carbon in Fd3̄m, O-vacancy complex (v_C–O_C), charge -1, spin 3/2, about Cs symmetry, nucleus: C with 4 C at 1.53 to 1.55 Å, 2.34 Å from the atom with the most spin, mean of 2 alike
functional: PBEsol on HSE06 geometries
remark: the ground state is unsure
carbon-13 contact hyperfine coupling: 13.2 MHz
axial component b of the carbon-13 hyperfine tensor (A∥ = a + 2b): 1.35 MHz
site spin magnetisation (Voronoi-cell integration): 0.036 electrons

4H-carborundum, Cr atom occupying a Si lattice site (Cr_Si), 4H polytype, charge +1, spin 1/2, on the hexagonal site of Si, about C1 symmetry, nucleus: C with 1 Cr at 1.89 Å and 3 Si at 1.91 Å, 1.89 Å from the atom with the most spin
functional: PBEsol on HSE06 geometries
carbon-13 contact hyperfine coupling: -17.7 MHz
axial component b of the carbon-13 hyperfine tensor (A∥ = a + 2b): 2.65 MHz
site spin magnetisation (Voronoi-cell integration): -0.017 electrons